First-principles data

(10-10) surface of fluorinated wurtzite-type ZnO, 11.9 F atoms/nm², ligand transfer F* + Zn(acac)2 → acac* + ZnF(acac), which hands acac to a top Zn atom (originally bonded to 4 F and 1 O), periodic surface cell, 1.34 nm² in area; RPBE//r²SCAN+rVV10 (remark: not checked against measurements; the surface is metastable, as it has a lower form); reactant adsorption energy before reaction (negative means binding): 0.23 eV; overall reaction energy, separated reactants to separated products: 1.14 eV; reaction energy from the separated reactants to the adsorbed products, before desorption: 1.71 eV; E_des(product): -0.58 eV; reaction energy from the separated reactants to the separated products, in the surface's lowest form found: 1.05 eV
AlN(000-1) covered with H, reaction GaCl(g) + H* → GaHCl* (insertion in a surface bond) at a surface N atom, top layer 75% H-covered, surface cell of 1.00 nm²; rev-vdW-DF2//r²SCAN+rVV10 (remark: not checked against measurements); E_ads before reaction (negative = bound): -1.30 eV; reaction energy ΔE (separated reactants → product): -0.63 eV
hydroxylated bixbyite Y2O3(111) (3.1 bridging OH nm⁻²), reaction O-Y(C5H5)2* + H2O → O-Y(C5H5)(OH)* + CpH (co-reactant's ligand exchange; following O-H* + YCp3 → O-Y(C5H5)2* + CpH; the grafted Y is bonded to one O and one OH of the surface), slab model with a 1.94 nm² lateral cell; rev-vdW-DF2//r²SCAN+rVV10 (remark: not checked against measurements); reactant adsorption energy (negative if bound): -1.02 eV; reaction energy ΔE, separated reactants → separated products: 0.01 eV; energy of the separated products relative to the separated reactants, at the best site found: -0.31 eV; reaction energy from separated reactants to adsorbed products, before desorption: -0.41 eV; energy required to desorb the gaseous product: 0.41 eV
H-covered GaN(0001)-(2×2) surface with N adatoms, reaction Ga(CH3)3(g) + H* → Ga(CH3)2* + CH4(g) (exchange with a surface group; the molecule's C atom bonds to the surface group's H atom, and the rest of the molecule stays on the surface) at a surface N adatom, slab model with a 1.05 nm² lateral cell; r²SCAN+rVV10 (remark: not checked against measurements); reactant adsorption energy (negative if bound): -0.60 eV
α-cristobalite SiO2(101) with 4.9 single silanols per nm², reaction In-O-H* + ZnEt2 → In-O-ZnEt* + C2H6 (next cycle's ligand exchange; following O-H* + InMe3 → O-InMe2* + CH4 and then O-InMe2* + H2O → O-InMe(OH)* + CH4 and then O-InMe(OH)* + H2O → O-In(OH)2* + CH4; the grafted In is bonded to one O and one OH of the surface), 1.63 nm² cell; RPBE//r²SCAN+rVV10 (remark: not checked against measurements; the starting surface has a lower form); E_ads before reaction (negative = bound): 0.23 eV
HfF4(-111), ligand transfer F* + AlCl(CH3)2 → Cl* + AlF(CH3)2, which hands Cl to a top Hf atom (originally bonded to 6 F), 1.78 nm² cell; RPBE//r²SCAN+rVV10 (remark: not checked against measurements); reactant adsorption energy before reaction (negative means binding): -0.21 eV; overall reaction energy, separated reactants to separated products: 0.11 eV; reaction energy from the separated reactants to the adsorbed products, before desorption: 0.02 eV; E_des(product): 0.08 eV
amorphous Al2O3 with 7.2 OH groups per square nanometer, reaction O-H* + Si2Cl6 → O-Si(SiCl3)Cl2* + HCl (first ligand exchange; SiCl3 = trichlorosilyl), slab model with a 1.11 nm² lateral cell; HSE06-D3(BJ)//r²SCAN+rVV10 (remark: not checked against measurements; one patch of a glass that a learned potential made; other bonds change too); reactant adsorption energy (negative if bound): -1.58 eV; reaction energy ΔE, separated reactants → separated products: -1.47 eV; reaction energy from separated reactants to adsorbed products, before desorption: -1.93 eV; energy required to desorb the gaseous product: 0.46 eV
(111) CdF2 surface, ligand transfer F* + TiCl4 → Cl* + TiFCl3, which hands Cl to a top Cd atom (originally bonded to 7 F), periodic surface cell, 1.50 nm² in area; rev-vdW-DF2//r²SCAN+rVV10 (remark: not checked against measurements); reactant adsorption energy before reaction (negative means binding): -1.21 eV; overall reaction energy, separated reactants to separated products: -0.94 eV; reaction energy from the separated reactants to the adsorbed products, before desorption: -1.77 eV; E_des(product): 0.83 eV
clean InAs(111)B-2×2, reaction SiH4(g) → SiH3* + H* (dissociative adsorption) at two atoms of one trimer (bare As and bare As), 1.92 nm² cell; rev-vdW-DF2//r²SCAN+rVV10 (remark: not checked against measurements); reactant adsorption energy (negative if bound): -0.26 eV
H-saturated Si(100)-2×1 (two H per dimer, one on each Si), reaction Si-H* + InMe2(dmp) → Si-InMe(dmp)* + CH4 (ligand exchange on a hydrogen-ended surface; dmp = 3-dimethylaminopropyl), simulation box cross-sectional area: 1.18 nm2; r²SCAN+rVV10 (remark: not checked against measurements); E_ads before reaction (negative = bound): -0.55 eV; overall reaction energy ΔE (isolated reactants → isolated products): -1.41 eV; E(separated products) − E(separated reactants) at the best site found: -1.48 eV; reaction energy from isolated reactants to adsorbed products (before desorption): -1.34 eV
InP(110) surface, no adsorbates or surface termination groups, reaction InMe3 → InMe2* + Me* (dissociative adsorption), slab model with a 1.47 nm² lateral cell; ωB97M-V//r²SCAN+rVV10 (remark: not checked against measurements); reactant adsorption energy (negative if bound): -1.35 eV; reaction energy from separated reactants to product: -1.55 eV; energy of the product at the best site found, relative to the separated reactants: -1.64 eV
(111)-oriented germanium in which every top surface atom carries one H atom, etch step (*Ge)GeH2(OH) + H2O(g) → *GeH + GeH2(OH)2(g) (H2O breaking the last Ge-Ge back bond), simulation box with 1.25 nm² in-plane area; HSE06-D3(BJ)//r²SCAN+rVV10 with a ωB97M-V cluster correction (remark: not checked against measurements); E_ads of the reactant (negative if bound): -0.29 eV; overall reaction energy (isolated reactants to isolated products): 0.32 eV; reaction energy from separated reactants to adsorbed products: 0.09 eV; E_des of the gaseous product: 0.22 eV
hydroxylated β-Ga2O3(010) with 5.8 terminal and 5.8 bridging OH/nm², reaction O-Sn(tBu)(NMe2)2* + H2O → O-Sn(tBu)(NMe2)(OH)* + HNMe2 (co-reactant's ligand exchange; following O-H* + Sn(tBu)(NMe2)3 → O-Sn(tBu)(NMe2)2* + HNMe2; the grafted Sn is bonded to one O and one OH of the surface), slab model with a 1.37 nm² lateral cell; rev-vdW-DF2//r²SCAN+rVV10 (remark: not checked against measurements); reactant adsorption energy (negative if bound): -0.68 eV; reaction energy ΔE, separated reactants → separated products: 0.11 eV; energy of the separated products relative to the separated reactants, at the best site found: -0.53 eV; reaction energy from separated reactants to adsorbed products, before desorption: -0.14 eV; energy required to desorb the gaseous product: 0.26 eV
β-Si3N4(0001) at surface densities of 6.0 F nm⁻² and 6.0 NH nm⁻², etch step (*N)SiF3 + COF2(g) → *N(COF) + SiF4(g) (COF2 breaking the last Si-N back bond; once the site has reacted with 2 HF), simulation box with 1.50 nm² in-plane area; HSE06-D3(BJ)//r²SCAN+rVV10 with a ωB97M-V cluster correction (remark: not checked against measurements); E_ads of the reactant (negative if bound): -0.34 eV; overall reaction energy (isolated reactants to isolated products): -0.76 eV; reaction energy from separated reactants to adsorbed products: -1.09 eV
a-HfOF2, ligand transfer F* + HCl → Cl* + HF, which hands Cl to a top Hf atom (originally bonded to 6 F), periodic surface cell, 1.39 nm² in area; ωB97M-V//r²SCAN+rVV10 (remark: not checked against measurements; one site of one small amorphous model); reactant adsorption energy before reaction (negative means binding): -0.51 eV; overall reaction energy, separated reactants to separated products: 0.25 eV; reaction energy from the separated reactants to the adsorbed products, before desorption: -0.08 eV; E_des(product): 0.33 eV
otherwise unpassivated InN(10-10) surface, reaction H2O(g) + H* → OH* + H2(g) (exchange with a surface group; the molecule's H atom bonds to the surface group's H atom, and the rest of the molecule stays on the surface) at a surface In atom, slab model with a 1.61 nm² lateral cell; rev-vdW-DF2//r²SCAN+rVV10 (remark: not checked against measurements); reactant adsorption energy (negative if bound): -0.75 eV; reaction energy ΔE, separated reactants → separated products: -0.34 eV; reaction energy from separated reactants to adsorbed products, before desorption: -0.40 eV; energy required to desorb the gaseous product: 0.07 eV